First-principles data

Task: estimate the r2SCAN meta-GGA result for self-trapped holes (a peroxide at charge +2) in amorphous InGaZnO4 (cooled at 270 K/ps) (charge +2, as a peroxide ion, with O bonded to Zn at 2.03 Å, Zn at 2.14 Å, In at 2.30 Å, and O bonded to In at 2.28 Å, In at 2.38 Å, In at 2.56 Å) (remark: a learned potential made the glass).
Answer: O-O bond length 1.511 Å, highest harmonic wavenumber of the defect's atoms, with the host held 823 cm-1 and mean Bader charge of that O -0.72 e

Task: estimate the r2SCAN meta-GGA result for O at an interstitial site in amorphous In-Ga-Zn oxide (In:Ga:Zn = 1:4:1 at. ratio) (charge 0, as a peroxide ion, with O bonded to Ga at 1.94 Å, In at 2.22 Å, and O bonded to Ga at 1.93 Å, Ga at 2.27 Å) (remark: a learned potential made the glass).
Answer: O-O bond length 1.460 Å, highest harmonic wavenumber of the defect's atoms, with the host held 920 cm-1 and mean Bader charge of that O -0.71 e

Task: estimate the r2SCAN meta-GGA result for molecular O2 at an interstitial site in a-Ga-Zn-O (Ga:Zn atomic ratio 5:1) (charge -2, as a peroxide ion, with O bonded to Ga at 1.86 Å, Ga at 2.19 Å, and O bonded to Ga at 2.07 Å, Ga at 2.20 Å) (remark: a learned potential made the glass).
Answer: O-O bond length 1.477 Å, highest harmonic wavenumber of the defect's atoms, with the host held 890 cm-1 and mean Bader charge of that O -0.71 e